Simulation summary

Q: What does r2SCAN give for the H(i) defect in 2H-tungsten(IV) sulfide (2H phase, experimental lattice parameters, 0 charge state, Cs symmetry)?
A: The length of the defect's H-S bond is 1.427 angstrom and the net integrated spin magnetization is 1 μB.